DFT results

With PBE0-D3(BJ), we obtain for gaseous Sn(NEtMe)4 a shortest Sn–N bond distance between the central atom and a ligand of 2.018 Å, a d_max(Sn-N), center to ligand of 2.042 Å, a partial charge on the central Sn from IAO population analysis of 1.46 e and a net Bader charge on the Sn center of 2.18 e.
Calculations on gaseous Sn(NiPr2)4 with PBE0-D3(BJ) yield a shortest Sn–N bond distance between the central atom and a ligand of 2.038 Å, a d_max(Sn-N), center to ligand of 2.050 Å, a partial charge on the central Sn from IAO population analysis of 1.41 e and a net Bader charge on the Sn center of 2.17 e.